DFT results

Cd5Se4Te (I-4) by DFT (LDA) → electron band mass 0.03 mₑ
CaTe3Y2(11-20) surface (#164), 4.4 Å film by DFT-PBEsol → surface energy σ 0.7 J m-2
Ir4Ru (#87) by HSE12 → density of states N(E) averaged over approximately EF ± 0.2 eV 0.642 states/eV per atom
ordered MoS0.5Se1.5, As_Se defect (site 2 of 3) in a sheet, 1 in 18 by DFT (r2SCAN) (remark: doubtful) → electron work function 5.9 eV
MoRu6, slab model of the (001) surface, about 12 Å thick ({210} on the underlying cubic axes), with Fe for the outermost Ru by DFT-PBEsol → mean NN distance 2.543 Å, thickness excluding van der Waals radii 10.50 Å, distance from a substituted site to the nearest host atom in the film 2.433 Å
BRh2, slab model of the (001) surface, about 8 Å thick by optB88-vdW → density of states N(E) averaged over approximately EF ± 0.2 eV 1.033 states/eV per atom
CoLaP2Pd(110) surface (#129), 8.2 Å film by DFT-PBEsol → electron work function 4.0 eV
Ir5Ru9 (#156) by DFT (r2SCAN) → ΔHf 0.0 eV atom⁻¹
BeMgO4Zn2 (#121), neutral V_Zn defect, 40-atom cell, from the pure elements by hybrid DFT (HSE06) (remark: doubtful: it includes the strain energy of another functional's geometry) → E_form 6.8 eV
Mn3Si (Pmmn), (100) surface, 6.1 Å film by DFT-PBEsol (remark: doubtful) → net magnetization 0.1 Bohr magnetons per atom
Ag2InSnTe4 (#121), Pb_Ag defect, 1 in 8 by DFT (r2SCAN) → density of states N(E) averaged over approximately EF ± 0.4 eV 0.272 states/eV per atom
Al3Ga2Li3Pd (#189) by r²SCAN+rVV10 → density of states N(E) averaged over approximately EF ± 0.4 eV 0.277 states/eV per atom
TiAuAl (P-6m2), (11-20) surface, 6.5 Å film by DFT (r2SCAN) → calculated energy band gap 0.0 eV
RuIr4Co3 (P4/mmm) by DFT (r2SCAN) → net magnetization 0.9 Bohr magnetons per atom
AgF6NaTl2 (#146), Br_F defect (2-fold site), 1 in 18 by hybrid DFT (HSE06) → lattice parameter a 6.331 Å, c 16.23 Å, average distance from the dopant site to its 2 nearest neighbors 2.683 Å, volumetric strain based on volume per atom 4.361 %
MnPdP (P31m), neutral P vacancy (9-fold site), 27-atom cell, from the pure elements by SCAN (remark: doubtful: it includes the strain energy of another functional's geometry) → E_form 2.2 eV